Computed values

| Crystal | Space group | Case | Theory | Remark | Result |
|---|---|---|---|---|---|
| Ru-site Au in amorphous Ru₇₀Ta₃₀ | - | site-averaged | r2SCAN | a learned potential made the glass | Bader charge of Au -0.85 e; Bader volume of Au 17.9 Å³; m_Au 0 μ_B; distance between Au and the closest atom 2.61 Å |
| interstitial Au in amorphous La₂O₃ | - | charge state -1, averaged over the lowest-energy site in each cell | r2SCAN | a learned potential made the glass | Bader charge of Au -0.70 e; total spin moment M_tot 0.0 μ_B |
| IrSi | Pnma | Au migration by the vacancy mechanism, on Ir's site, paired with a vacancy of Ir, axes b < a < c | r2SCAN | - | Bader charge on Au in the most stable configuration -0.70 e; local magnetic moment on Au in the most stable configuration 0 μ_B; relaxation volume Ω_rel of the lowest-energy state 0.2 Å³; minimum Au-Si distance in the ground state 2.50 Å; minimum Au-Ir distance in the ground state 2.79 Å |